First-principles data

## MoO2Br2* → MoO2Br* + Br* on Mo(110) already carrying 10.7 × 10¹⁴ NH/cm², A = 1.12 nm²
harmonic transition-state theory on r2SCAN+rVV10//rev-vdW-DF2 results
remark: the same calculation in rev-vdW-DF2 missed its lab check on clean surfaces' barriers; the layer rearranges into a higher form than its reference, and a lower one may exist; may be too fast, as any rise to the separated fragments isn't counted
log10 of the forward rate constant in s⁻¹ (200 °C): 3.3
log10 of the forward rate constant in s⁻¹ (300 °C): 4.9
log10 of the forward rate constant in s⁻¹ (400 °C): 6.0